compound; case; theory; remark; result
reaction Ti(N(CH3)2)Cl* → Ti(N(CH3)2)* + Cl* on Si-terminated C49-TiSi2(021) (axes a < c < b); -; RPBE//rev-vdW-DF2; this method puts whole depositions too far uphill; reaction energy (each species adsorbed separately) -0.03 eV
amorphous SiO2 with 4.1 OH per 100 Å² of surface; "reaction C5H13O2Si* + H* → C3H8 + C2H6O2Si* at a full inhibitor layer of trimethoxy(propyl)silane (bound by Si(nPr)(OMe)3 + H* → SiC5H13O2* + CH4O; 2.8 per nm²), supercell area of 1.45 nm²"; ωB97M-V//r²SCAN+rVV10; "r2SCAN+rVV10 missed its lab check on layers' densities and losses; one patch of a glass that a learned potential made; the slab has a lower form"; "reaction energy (to the adsorbed products) -0.78 eV; reaction energy (to the separated products) -0.55 eV; desorption energy of the gaseous product 0.24 eV"
CHCO* → CHC* + O* on Ir(111); -; RPBE//rev-vdW-DF2; not checked against measurements; reaction energy (each species adsorbed separately) 0.95 eV
transfer of the cyclo-C(CHCH3)CHCHCHCH ligand from the Rh adatom of Rh(cyclo-C(CHCH3)CHCHCHCH)* to the Rh(111) surface; -; r²SCAN+rVV10//rev-vdW-DF2; "this method puts whole depositions too far uphill; the slab's lower magnetic state isn't used"; reaction energy (each species adsorbed separately) 0.01 eV